First-principles data

According to PBEsol+SOC, Zr2VCu3 in R-3m, #166 has a net spin moment of 0.19 μB/atom.
At the DFT-r2SCAN level, Ir2InO6 (11-20) in P-31m, #162 (5.1-Å-thick slab) (remark: doubtful) shows a net spin moment of 0.33 μB/atom.
At the r2SCAN+SOC level, CsTiTeSe in Cc, #9 shows a net spin moment of 0.25 μB/atom.
According to DFT-r2SCAN, Ir3Co (11-20) in R-3m, #166 (4.0-Å-thick slab) has a net spin moment of 0.65 μB/atom.
At the HSE03 level, Co3Ga2 (110) in P4/mmm, #123 (7.9-Å-thick slab) (remark: doubtful: the cells may be in different spin or electronic states, so their differences needn't come from the stated change) shows a net spin moment of 0.97 μB/atom.
At the DFT (LDA) level, Ni2Ge3O8 (100) in C2/m, #12 (9.4-Å-thick slab) shows a net spin moment of 0.31 μB/atom.
According to DFT-r2SCAN, Mn3Ru2CoAs3 (010) in Amm2, #38 (11.0-Å-thick slab) has a net spin moment of 1.51 μB/atom.
At the MGGAC level, AgCuF3 (001) in Pnma, #62 (11.0-Å-thick slab) (remark: doubtful) shows a net spin moment of 0.20 μB/atom.